Simulation summary

| Crystal | Case | Method | Remark | Adsorption energy, negative when adsorption is favourable [eV] |
|---|---|---|---|---|
| AsH3 adsorbed on α-cristobalite SiO2(101) with 4.9 Si-CH3 per nm² | adsorbed without dissociation, 0.61/nm² | ωB97M-V//r²SCAN+rVV10 | not checked against measurements | -0.20 |